Calculated properties

Within RPBE on rescaled PBEsol geometries, the [001]-oriented step edge on the (110) face of molybdenum (space group Im-3m) (non-reconstructed, one atomic layer in height) (remark: not checked against measurements; not resolved from the numerical error) is found to have an A in the step energy per length β(w) = β_0 + A/w² (w = terrace width) of -248 meV Å.